Calculated properties

HSEsol run on TaVO5 in Pmn21, (100) surface, 5.6 Å film finished: ionisation energy = 7.5 eV
MS2 run on cadmium selenide, (110) surface slab, roughly 13 Å in thickness, outermost Se sites occupied by Te finished: ionisation energy = 5.4 eV
PBE+D3(BJ) run on lead tetrafluoride in I4/mmm, tetragonal, 2D form, 3 monolayers finished: ionisation energy = 10.6 eV
DFT-LDA run on InGaAlAs3 in P3m1, (11-20) surface, 4.1 Å film finished: ionisation energy = 5.4 eV
DFT (PBE) run on BiSb₅Se₃Te₆ in Cm, monoclinic, 2D form, number of layers: 1 finished: ionisation energy = 5.0 eV
DFT-LDA run on germanium monosulfide, 2D form finished: ionisation energy = 5.3 eV
DFT (PBE) run on HfZrTi2O8 in I-4m2, (100) surface, 6.8 Å film finished: ionisation energy = 7.1 eV
DFT-LDA run on BiSbS3 in R3m, sheet, 2 layers (remark: doubtful) finished: ionisation energy = 6.1 eV